DFT results

* WS2 on ZrNI: HSE06 with r2SCAN's spin-orbit shift calculated band gap of ZrNI 1.168 eV, calculated band gap of WS$_2$ 2.044 eV
* 1L-Mo$_{0.75}$W$_{0.25}$Se$_2$/1L-MoSSe: HSE06 with r2SCAN's spin-orbit shift calculated band gap of MoSSe 1.938 eV, calculated band gap of Mo$_{0.75}$W$_{0.25}$Se$_2$ 1.776 eV